First-principles data

compound; space group; system; theory; remark; result
CsKCAs2; Cm; 1 + 1 superlattice; r2SCAN+D3(BJ); doubtful; hole effective mass (harmonic mean over directions) 1.194 m_e
NbPd4; #87; -; PBEsol+DMFT; -; "largest long-lived d-shell local moment in the paramagnetic state 0.170 Bohr magnetons; largest equal-time local magnetic moment of any d shell 1.753 Bohr magnetons; effective mass enhancement 1.107"
PdTeSe; #156; periodic 3/3 multilayer; rVV10; -; volume 23.5 Å³ per atom
Ta2Zn3Pt3; #25; periodic 1/1 multilayer; r²SCAN; -; volume 15.4 Å³ per atom